1. elementary step HCOOH* → HCO* + OH* over Ru(10-15) at a PhEt precoverage of 1.8 per nm², 1.69 nm² cell, PhEt: ethylbenzene: rev-vdW-DF2 (remark: this method missed its lab check on clean surfaces' barriers; the clean surface's cell may differ in width) ΔE_a,app (covered − clean), with gas-phase reference states -0.08 eV
2. O-vacancy defect close to the Al2O3-on-InP(001) interface (InP termination: In), 0.1 Å into the amorphous Al2O3 from interface 1, the upper cation-terminated (001) face of InP against Al2O3, total charge 0, reaction: the O vacancy + H2 → 2 H on its cations: r2SCAN + harmonic transition-state theory (remark: one path at one site in one model; the products have a lower arrangement; only H's modes are counted; no tunnelling; not checked against measurements) KIE (k_H/k_D) of the reverse reaction at 125 °C 2.0, KIE (k_H/k_D) of the reverse reaction at 400 °C 1.7
3. Au diffusion along the Σ11 (113)[1-10] symmetric tilt grain boundary in fcc Rh: DFT (r2SCAN) (remark: this method missed its lab check) activation energy for migration of the Au–vacancy pair on Rh sites along [1-10] 1.20 eV, activation energy for migration of the Au–vacancy pair on Rh sites along [33-2] 2.01 eV
4. amorphous In-Ga-O with In:Ga = 1:2, In atom (bonded to 5 O at 2.05 to 2.55 Å), defect-free, quenched sample 8: HSE06 on r2SCAN geometries (remark: such values missed their lab check, which had only other elements; a learned potential made the glass) C_Q(¹¹⁵In) -307 MHz
5. an N vacancy near the interface of Al2SiO5 on GaN(0001), 1.5 Å into the GaN from interface 1, the Ga face, (0001), of GaN against Al2SiO5, at a site bonded to 4 Ga, Fermi level at the VBM of GaN, against N2 molecules: hybrid DFT (HSE06) (remark: one site in one model; the defect moves or rebonds away from this site; includes a wider rearrangement of the stack; not converged with the cell's size; not checked against measurements) defect formation energy E_f for q = +3 -4.22 eV, defect formation energy E_f for q = +2 -1.54 eV
6. rhombohedral Bi2Se3 (R-3m), K on Bi's site: DD-RSH-CAM shortest K–Se separation, defect charge 0 3.10 Å, potassium displacement from the lattice site in the 0 charge state 0.36 Å, shortest K–Se separation, defect charge -2 3.11 Å, potassium displacement from the lattice site in the -2 charge state 0.07 Å
7. SiHCl3* → SiHCl2* + Cl* on the Si-terminated NbSi2(10-12) surface with 3.9 N(CH3)2/nm² preadsorbed, 1.53 nm² cell: r2SCAN+rVV10//rev-vdW-DF2 (remark: the same calculation in rev-vdW-DF2 missed its lab check on clean surfaces' barriers; the barrier may be too low, as DFT didn't follow the whole path) reaction barrier measured from the adsorbed reactant 1.51 eV, transition-state energy referenced to the vapor-phase reactant 1.09 eV
8. reaction intermediate for In–O bond cleavage by F⁻ in In(OH)2(H2O)-OIn(OH)2(H2O) (In2O3 cluster model) in aqueous solution, 3 further explicit waters, etchant at 1 mol/L, a path on which the metal first binds the new group; at this point: with the bond whole and a new group other than water on the metal: ωB97M-V/SMD//B3LYP-D4 Wiberg bond index of the In–O bond to the leaving group 0.35
9. monoclinic IGZO (P2/m), V_Ga–Hf_In pair, with its cations ordered, on the In site with 6 O neighbours at a mean 2.19 Å, net spin 0 μB at charge +2 and 1 μB at charge +1, in a metastable form at charge +2 and +1: HISS (remark: the same atoms are lower as another defect; the spin is unsure; may be a broken-symmetry spin state; an unsure charge correction; such values missed their lab check) emission linewidth at 0 K for electron capture by the +2 charge state 0.50 eV
10. the reaction SiH3N(CH3)2* → N(CH3)2* + SiH3* on Si-terminated TaSi2(10-12) precovered with 7.9 CH3O per nm², 1.53 nm² cell: optB88-vdW//rev-vdW-DF2 (remark: the same calculation in rev-vdW-DF2 missed its lab check on clean surfaces' barriers; the layer has a lower arrangement that the search missed; the surface itself rearranges; counts from the reactant's rearranged layer; the top may be too high, as its layer is in a higher form than the reactant's; the search may have missed a lower arrangement of the layer; may include a further rebuilding of the surface; only an estimate, as no saddle converged) transition-state energy referenced to the vapor-phase reactant 1.13 eV
11. N at the Σ7 (321)[-111] symmetric tilt grain boundary in fcc Cu, interstitial, 1.05 solute atoms per nm²: r2SCAN + Landauer transport (remark: this method missed its lab check on pure metals' clean boundaries; may not be converged) excess specific resistance relative to the clean boundary 0.154 fΩ m², AR 0.311 fΩ m², electron reflection coefficient R (mean) 26.2 %, areal Landauer conductance 0.8442 ×10¹⁵ S/m²
12. diamond cubic Si (Fd-3m), Au on Si's site next to interstitial vanadium (V, which isn't a vacancy), charge +2, spin 1, about C2v symmetry, nucleus: V with 9 Si at 2.45 to 2.77 Å and 1 Au at 2.75 Å, part of the defect and with the most spin: r2SCAN on HSE06 geometries net unpaired spin inside the atomic Voronoi polyhedron 1.953 electrons